Simulation summary

amorphous InGaZnO4 (cooled at 270 K/ps), O atom (bonded to 2 Ga and 1 Zn; 3.44 Å from the defect) at interstitial H (charge -1; as a hydroxyl; nearest metals In at 2.7 Å, In at 2.8 Å, Ga at 3.2 Å, In at 3.5 Å and Zn at 3.5 Å); LAK on r2SCAN geometries (remark: such values missed their lab check; a learned potential made the glass; it may ionize in a larger cell; metals trap two of the electrons, and in HSE06 such forms are almost never as stable as charge +1); oxygen-17 quadrupolar coupling C_Q 4.67 MHz